- second transition state in the aqueous cleavage of the Si-Si bond of Si(OH)3-SiH2CH3 (a cluster model of carbon-doped silicon) by HF2⁻, 3 further explicit waters, etchant at 1 mol/L, associative path; at this point: Si-Si breaks and H transfer: ωB97M-V/SMD//B3LYP-D4 Wiberg bond index of the Si–Si bond to the leaving group 0.15, intrinsic atomic orbital partial charge on the central silicon atom 1.95 e, leaving-silicon IAO charge -0.04 e
- the first intermediate in the aqueous cleavage of the Si-Si bond of SiF3-SiF3 (a cluster model of silicon) by F⁻, 3 further explicit waters, etchant at 1 mol/L, associative path; at this point: adduct: ωB97M-V/SMD//B3LYP-D4 Wiberg bond index of the Si–Si bond to the leaving group 0.80, intrinsic atomic orbital partial charge on the central silicon atom 1.63 e, leaving-silicon IAO charge 1.55 e, Si-O WBO (newly formed bond) 0.70
- second transition state in the aqueous cleavage of the Si-Si bond of SiH(OSiH3)(SiH3)-SiH3 (a cluster model of silicon's native oxide) by water (helped by NH3), 3 further explicit waters, etchant at 1 mol/L, associative path; at this point: Si-Si breaks: ωB97M-V/SMD//B3LYP-D4 Wiberg bond index of the Si–Si bond to the leaving group 0.38, intrinsic atomic orbital partial charge on the central silicon atom 1.08 e, leaving-silicon IAO charge -0.15 e
- second transition state in the aqueous cleavage of the Si-Si bond of Si(OH)3-Si(OH)3 (a cluster model of silicon) by HF, 3 further explicit waters, etchant at 1 mol/L, associative path; at this point: Si-Si breaks: ωB97M-V/SMD//B3LYP-D4 Wiberg bond index of the Si–Si bond to the leaving group 0.30, intrinsic atomic orbital partial charge on the central silicon atom 1.85 e, leaving-silicon IAO charge 1.00 e
- first intermediate in the aqueous cleavage of the Si-Si bond of SiH(OH)-SiH2 in the ring SiH(OH)(SiH2)5 (a cluster model of amorphous silicon) by OH⁻, 3 further explicit waters, etchant at 1 mol/L, associative path; at this point: adduct: ωB97M-V/SMD//B3LYP-D4 Wiberg bond index of the Si–Si bond to the leaving group 0.90, intrinsic atomic orbital partial charge on the central silicon atom 0.95 e, leaving-silicon IAO charge 0.11 e
- second intermediate in the OH⁻-mediated aqueous cleavage of the Si-Si bond of the silicon model cluster SiH2(SiH3)-SiH3, no further explicit waters, etchant at 1 mol/L, associative path; at this point: with the bond broken and a new group on the center: ωB97M-V/SMD//B3LYP-D4 Wiberg bond index of the Si–Si bond to the leaving group 0.03, intrinsic atomic orbital partial charge on the central silicon atom 0.86 e, leaving-silicon IAO charge -0.27 e, Si-O WBO (newly formed bond) 0.78
- first transition state in the aqueous cleavage of the Si-Si bond of Si(SiH3)3-SiH3 (a cluster model of silicon) by water (helped by H3PO4), 3 further explicit waters, etchant at 1 mol/L, associative path; at this point: Si-O forms and 2 H transfers: ωB97M-V/SMD//B3LYP-D4 Wiberg bond index of the Si–Si bond to the leaving group 0.70, intrinsic atomic orbital partial charge on the central silicon atom 0.19 e, leaving-silicon IAO charge 0.12 e, Si-O Wiberg bond order (forming bond) 0.33